DFT results

ordered PbSi0.25Ge0.75 (P3m1), -0.75% biaxial strain in the (10-10) plane
functional: HSE06
volume: 31 Å³/atom